DFT results

Sc5Sb4S (space group I4/mmm) / SOGGA / theoretical band gap 0.0 eV
LuMoN3 (space group R3c) / DSH / theoretical band gap 2.2 eV